| formula | system | method | result |
|---|---|---|---|
| gas-phase ligand exchange between WBr5 and SiH2Cl2 to form WHBr4 and SiHBrCl2 | - | ωB97X-D3(BJ) | W-H distance (new bond in the first product) 1.67 Å; W-H Mayer bond order (new bond in the first product) 0.91; Hirshfeld charge on the W in the first product 0.38 e; Si-Br distance (new bond in the second product) 2.19 Å; Si-Br Mayer bond order (new bond in the second product) 1.21; Hirshfeld charge on the Si in the second product 0.33 e |
| gas-phase ligand exchange between WH(O)Cl3 and AlH3 to form WH2(O)Cl2 and AlH2Cl | - | ωB97X-D3(BJ) | W-H distance (new bond in the first product) 1.68 Å; W-H Mayer bond order (new bond in the first product) 0.92; Hirshfeld charge on the W in the first product 0.60 e; Al-Cl distance (new bond in the second product) 2.10 Å; Al-Cl Mayer bond order (new bond in the second product) 1.18; Hirshfeld charge on the Al in the second product 0.52 e |
| the product complex of the gas-phase silylation WH2Cp2 + Si2Cl6 → WH(SiCl3)Cp2 + SiHCl3 | singlet | ωB97X-D3(BJ) | W-H distance (bond that the reaction breaks) 4.00 Å; W-H Mayer bond order (bond that the reaction breaks) 0.00; Si-Si distance (bond that the reaction breaks) 4.58 Å; Si-Si Mayer bond order (bond that the reaction breaks) 0.00; W-Si distance (bond that the reaction forms) 2.47 Å; W-Si Mayer bond order (bond that the reaction forms) 1.00 |
| reactant complex of the gas-phase ligand exchange WH2Cp2 + Al(N(CH3)2)3 → WH(N(CH3)2)Cp2 + AlH(N(CH3)2)2 | singlet | ωB97X-D3(BJ) | W-H distance (bond that the reaction breaks) 1.69 Å; W-H Mayer bond order (bond that the reaction breaks) 0.72; Al-N distance (bond that the reaction breaks) 1.83 Å; Al-N Mayer bond order (bond that the reaction breaks) 1.03; W-N distance (bond that the reaction forms) 3.82 Å; W-N Mayer bond order (bond that the reaction forms) 0.00 |